{"formula": "SiBr2I2(ads) → SiBrI2(ads) + Br(ads) on HfSi(210) (Si termination, b < c < a setting)", "xc": "RPBE//rev-vdW-DF2", "remark": "an adsorbate has partly split; it probably has a faster way to split", "energy barrier for the surface reaction from the adsorbed initial state [eV]": 0.21}
{"formula": "clean rutile SnO2(110) slab", "case": "ordered monolayer of the carboxylic acid C3H6O2 (R-COOH → RCOO* + H*, R = ethyl, H* on a surface anion), coverage 4.66 molecules nm⁻², 2 per surface cell", "xc": "rev-vdW-DF2", "remark": "this kind of calculation missed its lab check; sensitive to the slab's thickness; such changes were mostly too negative; not every molecule is bonded to the surface; protons moved, so the layer isn't quite the equation's product", "work function shift ΔΦ on coating (vacuum-level step, excluding band bending) [eV]": -2.43}
{"formula": "amorphous indium gallium zinc oxide with an atomic ratio of In:Ga:Zn = 3:1:1", "case": "In atom (bonded to 5 O; to 6 O without the defect; 2.23 Å from the defect) at an O vacancy (charge +2; the missing O was bonded to 3 In and 1 Zn; nearest metals In at 2.2 Å, In at 2.4 Å, Zn at 2.7 Å, In at 2.7 Å and Zn at 2.9 Å)", "xc": "r2SCAN", "remark": "not checked against measurements; a learned potential made the glass; without the cell's charged background, about 0.2 eV higher per unit of positive charge; with the core hole its sign may differ", "In 1s binding energy shift without final-state effects, relative to the In average in the defect-free film [eV]": 0.55, "In 1s binding energy shift in the initial-state approximation, relative to the same atom without the defect [eV]": 0.65}
{"formula": "Ru(0001) (clean)", "case": "band of the rock of CH3 bonded to C (the 3rd highest in wavenumber of 4 such; 2 modes per cell) at the reacting site after the step ZnEt2 → ZnEt* + Et*, 1.0 nm² supercell", "xc": "rev-vdW-DF2", "remark": "not checked against measurements; the product may have lower forms", "per-cell infrared absorption intensity for light polarized normal to the surface [km/mol]": 0.0}